Simulation summary

Within r²SCANh, Ca7SnSi8Te8O48 (P312) is found to have a calculated band-gap energy of 3.25 eV.

the Lu3Pd(010) surface (Pnma) was studied in DFT (r2SCAN), where its work function φ equals 3.00 eV.

the Zr4GaC2(131) surface (Cmcm) was studied in DFT-PBEsol, where its E_surf equals 2.14 J/m².

Ta2Co21B6 (Fm-3m) was studied in DFT (r2SCAN), where its maximum local moment m_max equals 2.11 μB, its magnetization equals 1.02 T, its magnitude of the spin polarization at the Fermi level equals 38 % and its energy change from FM to the most stable non-FM ordering equals 18 meV per magnetic atom.

Within GW (G0W0 from r²SCAN), Ti8O13 (R-3) is found to have a calculated band-gap energy of 0.49 eV.

Interstitial P in delta′-strontium metasilicate was studied in the study of a defect (r²SCAN, against HSE06's band edges), where its defect formation energy at mid-gap under the most favorable growth conditions equals 4.39 eV and its formation energy of the interstitial with the Fermi level at midgap, referenced to the pure element equals 4.37 eV.

SbTeSe4 (P2/m) (compare: mixture) was studied in DFT-PBEsol, where its volume calculated with the PBEsol functional equals 26.09 A^3/atom and its formation energy calculated with the PBEsol functional equals -0.088 eV/atom.

the NbRe(131) surface (Cmmm) was studied in DFT (r2SCAN), where its work function φ equals 4.02 eV.

the Nb2B(332) surface (I4/mcm) was studied in DFT (r2SCAN), where its work function φ equals 4.19 eV.

Within DFT (r2SCAN), SrTaRh2 (P4/mmm) is found to have a magnetization M of 0.00 μB/atom.

Within r²SCAN+U+rVV10, beta-manganese pyrovanadate is found to have a rigidity modulus of 35 GPa and an E-modulus of 95 GPa.

The (010) facet of diphosphorus tetroxide (P4O8) (C2/c) was studied in r²SCAN+rVV10, where its E_surf equals 0.19 J/m².

Ba8ZnSn7O16 (Cm) was studied in r²SCANh, where its magnetization M equals 0.00 μB/atom.

K2MgBr4 (I4/mmm) was studied in r²SCAN+rVV10, where its magnetization M equals 0.00 μB/atom.

the Mn3As2(001) surface (C2/m) was studied in DFT (r2SCAN), where its work function φ equals 3.54 eV.

NiGe(BO3)2 (R-3) was studied in r²SCAN+U+rVV10, where its calculated minimum direct band gap equals 4.65 eV.

La3AsS6 (Cmc21) was studied in DFT (r2SCAN), where its ρ equals 4.12 g/cc, its formation energy ΔEcp relative to the most competing phases equals 54 meV per atom and its E_coh equals 5.13 eV/atom.

chalcopyrite MgSnP2 was studied in r²SCAN+rVV10, where its volume equals 24.8 A^3/atom.

Mg4Mo2O9 (C2/c) was studied in hybrid DFT (HSE06), where its formation enthalpy equals -2.38 eV/atom.

Within DFT-PBEsol, Nb36Ga17C18As (P-6m2) is found to have a magnetization M of 0.00 μB/atom.

Within DFT (r2SCAN), the Fe6CoAl(32-51) surface (R-3m) is found to have an E_surf of 2.60 J/m².

Within DFT (r2SCAN), VNi6Ge (P4/mmm) is found to have a formation enthalpy of -0.18 eV/atom.

A neutral Ga vacancy in Cr2GaC (P63/mmc) was studied in DFT (r2SCAN), where its change in total supercell magnetisation on introducing a vacancy equals 2.69 μB.

MnCo7Pd24 (Pm-3m) was studied in DFT (r2SCAN), where its formation enthalpy equals -0.04 eV/atom.

Within hybrid DFT (HSE06), Ra2Sn (Pnma) is found to have a calculated band-gap energy of 0.24 eV.

KCaCl3 (Pnma) was studied in hybrid DFT (HSE06), where its calculated minimum direct band gap equals 7.10 eV.

Within r²SCAN+U, β-NiUO4 is found to have a volume of 12.1 A^3/atom.

LiScO2 (I41/amd) was studied in hybrid DFT (HSE06), where its calculated minimum direct band gap equals 5.86 eV, its ρ equals 3.43 g/cc and its formation energy ΔEcp relative to the most competing phases equals -62 meV per atom.

LiIn5S8 (F-43m) was studied in DFT (r2SCAN), where its volume equals 22.6 A^3/atom.

Ba5As2O2 (Ima2) was studied in r²SCAN+rVV10, where its bulk modulus B equals 43 GPa.

Within GLLB-SC, Sr3OTe2 (C2/c) is found to have a calculated GLLB-SC band gap of 4.70 eV.

Sc2Ti2N3 (C2/m) was studied in DFT (r2SCAN), where its formation enthalpy equals -1.83 eV/atom.